Computed values

At the PBE+D3(BJ) level, an atomically thin sheet of TaMoSe₄ (Cm, monoclinic) (1 layer) shows an average nearest-neighbor distance of 2.560 angstrom, a vertical height h between the lowest and highest atoms of 3.366 angstrom, a lattice parameter a of 3.366 angstrom and a unit-cell parameter b of 5.835 angstrom.
At the DFT (LDA) level, the (11-20) surface of Sn2CGe (R3m) (5.8 Å film) shows an average nearest-neighbor distance of 2.167 angstrom, a distance between the top and bottom atomic planes of the slab of 4.978 angstrom and a shortest interatomic contact of 1.426 angstrom.
At the PBE+D3(BJ) level, an atomically thin sheet of MoReS₂Se₂ (Cm, monoclinic) (2 layers) shows an average nearest-neighbor distance of 2.429 angstrom, a vertical height h between the lowest and highest atoms of 9.641 angstrom and an average spacing between neighboring layers of 6.214 angstrom.
According to DFT-PBE, a slab model of the (010) surface of MgZn₂O₃ (about 15 Å thick ({110} on the underlying cubic axes), with Co for the outermost Zn) has an average nearest-neighbor distance of 1.946 angstrom, a vertical height h between the lowest and highest atoms of 12.94 angstrom and a substituent–host NN distance in the slab of 1.822 angstrom.
At the DFT-PBE level, an atomically thin sheet of MoW₂S₃Te₃ shows an average nearest-neighbor distance of 2.530 angstrom, a vertical height h between the lowest and highest atoms of 3.384 angstrom, a lattice parameter a of 5.835 angstrom, a mean bond length at the W site for 6-fold coordination of 2.582 angstrom and a mean bond length at the Mo site for 6-fold coordination of 2.585 angstrom.
According to DFT-r2SCAN, the (11-20) surface of AlCu (P-6m2) (8.3 Å film) has an average nearest-neighbor distance of 2.480 angstrom, a distance between the top and bottom atomic planes of the slab of 6.941 angstrom and a shortest interatomic contact of 2.460 angstrom.
At the DFT-PBEsol level, a slab model of the (100) surface of ZrO₂ (about 8 Å thick, with Se for the outermost O) shows an average nearest-neighbor distance of 2.334 angstrom, a vertical height h between the lowest and highest atoms of 7.781 angstrom and a substituent–host NN distance in the slab of 2.884 angstrom.
At the DFT-PBE level, the (100) NbW₃C₄ surface (Imm2, orthorhombic) (5.9 Å film) shows an average nearest-neighbor distance of 2.093 angstrom, a distance between the top and bottom atomic planes of the slab of 4.476 angstrom and a shortest interatomic contact of 2.015 angstrom.
According to DFT-PBEsol, the (010) ordered Sn₀.₅Ge₀.₅Se₀.₅Te₀.₅ surface (R3m, rhombohedral) (6.3 Å film) has an average nearest-neighbor distance of 2.638 angstrom, a distance between the top and bottom atomic planes of the slab of 4.195 angstrom and a shortest interatomic contact of 2.556 angstrom.
According to DFT (LDA), the (11-20) Tl₂VCS surface (P-6m2, hexagonal) (3.4 Å film) has an average nearest-neighbor distance of 2.271 angstrom, a distance between the top and bottom atomic planes of the slab of 2.002 angstrom and a shortest interatomic contact of 1.796 angstrom.
According to DFT-PBEsol, the (100) surface of SiO2 (P21) (13.1 Å film) has an average nearest-neighbor distance of 1.590 angstrom, a distance between the top and bottom atomic planes of the slab of 11.82 angstrom and a shortest interatomic contact of 1.537 angstrom.
According to DFT-PBEsol, the (110) Fe₂PtNi surface (Pmmm, orthorhombic) (6.3 Å film) has an average nearest-neighbor distance of 2.479 angstrom, a distance between the top and bottom atomic planes of the slab of 4.285 angstrom and a shortest interatomic contact of 2.439 angstrom.
According to DFT-PBEsol, the (110) rock-salt InP surface (5.8 Å film) has an average nearest-neighbor distance of 2.678 angstrom, a distance between the top and bottom atomic planes of the slab of 3.775 angstrom and a shortest interatomic contact of 2.659 angstrom.
According to DFT-PBEsol, the (10-10) ZrSiC₂ surface (P6₃mc, hexagonal) (14.2 Å film) has an average nearest-neighbor distance of 1.942 angstrom, a distance between the top and bottom atomic planes of the slab of 13.95 angstrom and a shortest interatomic contact of 1.789 angstrom.
According to DFT-r2SCAN, the (11-20) hexagonal MoSi₂ surface (6.1 Å film) has an average nearest-neighbor distance of 2.509 angstrom, a distance between the top and bottom atomic planes of the slab of 4.551 angstrom and a shortest interatomic contact of 2.473 angstrom.
According to DFT-PBEsol, the (001) Pd₂Au surface (Cmcm, orthorhombic) (4.0 Å film) has an average nearest-neighbor distance of 2.717 angstrom, a distance between the top and bottom atomic planes of the slab of 2.087 angstrom and a shortest interatomic contact of 2.694 angstrom.
At the DFT-PBEsol level, the (010) In₆P₃Sb₂As surface (Cm, monoclinic) (13.0 Å film) shows an average nearest-neighbor distance of 2.590 angstrom, a distance between the top and bottom atomic planes of the slab of 11.93 angstrom and a shortest interatomic contact of 2.517 angstrom.
At the DFT-PBE level, the (100) TiCuAl₂ surface (Imm2, orthorhombic) (5.5 Å film) shows an average nearest-neighbor distance of 2.579 angstrom, a distance between the top and bottom atomic planes of the slab of 4.706 angstrom and a shortest interatomic contact of 2.563 angstrom.
According to DFT (LDA), the (010) ordered Sn₀.₅Si₀.₅O₂ surface (Cmmm, orthorhombic) (9.6 Å film) has an average nearest-neighbor distance of 1.831 angstrom, a distance between the top and bottom atomic planes of the slab of 8.674 angstrom and a shortest interatomic contact of 1.710 angstrom.
At the DFT-PBE level, the (100) ordered SrHf₀.₅Zr₀.₅O₃ surface (I4/m, tetragonal) (8.7 Å film) shows an average nearest-neighbor distance of 2.127 angstrom, a distance between the top and bottom atomic planes of the slab of 7.745 angstrom and a shortest interatomic contact of 1.931 angstrom.
According to rev-vdW-DF2, an atomically thin sheet of ordered InBr₀.₅I₀.₅ (Amm2, orthorhombic) (2 layers) has an average nearest-neighbor distance of 3.126 angstrom, a vertical height h between the lowest and highest atoms of 9.823 angstrom and an average spacing between neighboring layers of 6.222 angstrom.
At the DFT-PBE level, the (10-10) Ti₃CN₂ surface (P-3m1, trigonal) (5.2 Å film) shows an average nearest-neighbor distance of 1.934 angstrom, a distance between the top and bottom atomic planes of the slab of 4.010 angstrom and a shortest interatomic contact of 1.901 angstrom.
According to DFT-r2SCAN, the (010) surface of InAl2GaAs3Sb (Cm) (6.2 Å film) has an average nearest-neighbor distance of 2.489 angstrom, a distance between the top and bottom atomic planes of the slab of 4.813 angstrom and a shortest interatomic contact of 2.418 angstrom.
According to DFT-r2SCAN, the (001) surface of rock-salt NaCl (Fm-3m) (8.4 Å film) has an average nearest-neighbor distance of 2.768 angstrom and a distance between the top and bottom atomic planes of the slab of 5.663 angstrom.
According to DFT-PBE, the (11-20) CoNi₂Si₆ surface (P-3m1, trigonal) (5.7 Å film) has an average nearest-neighbor distance of 2.319 angstrom, a distance between the top and bottom atomic planes of the slab of 4.021 angstrom and a shortest interatomic contact of 2.300 angstrom.
At the DFT-PBEsol level, a slab model of the (0001) surface of Pb (about 15 Å thick, with Sb for the outermost Pb) shows an average nearest-neighbor distance of 3.307 angstrom, a vertical height h between the lowest and highest atoms of 11.18 angstrom and a substituent–host NN distance in the slab of 3.273 angstrom.
According to DFT-PBE, the (110) surface of ScAg2 (I4/mmm) (12.6 Å film) has an average nearest-neighbor distance of 2.901 angstrom, a distance between the top and bottom atomic planes of the slab of 10.09 angstrom and a shortest interatomic contact of 2.874 angstrom.
According to DFT-PBE, the (11-20) MgInAlO₄ surface (R3m, rhombohedral) (8.3 Å film) has an average nearest-neighbor distance of 1.927 angstrom, a distance between the top and bottom atomic planes of the slab of 6.896 angstrom and a shortest interatomic contact of 1.781 angstrom.
According to DFT-PBEsol, a sheet of SnPtSe3S has an average nearest-neighbor distance of 2.491 angstrom, a vertical height h between the lowest and highest atoms of 3.054 angstrom, a lattice parameter a of 7.414 angstrom, a unit-cell parameter b of 12.80 angstrom, a mean bond length at the S site for 3-fold coordination of 2.456 angstrom and a mean bond length at the Se site for 3-fold coordination of 2.608 angstrom.
At the DFT-PBE level, the (11-20) surface of SnSiC2 (R3m) (5.0 Å film) shows an average nearest-neighbor distance of 1.851 angstrom, a distance between the top and bottom atomic planes of the slab of 3.692 angstrom and a shortest interatomic contact of 1.598 angstrom.
At the DFT-PBEsol level, the (110) surface of Sc3Ga2N5 (I4/mmm) (8.8 Å film) shows an average nearest-neighbor distance of 2.122 angstrom, a distance between the top and bottom atomic planes of the slab of 6.584 angstrom and a shortest interatomic contact of 2.063 angstrom.
At the DFT-r2SCAN level, the (11-20) WC-type MoP surface (9.6 Å film) shows an average nearest-neighbor distance of 2.418 angstrom, a distance between the top and bottom atomic planes of the slab of 8.335 angstrom and a shortest interatomic contact of 2.365 angstrom.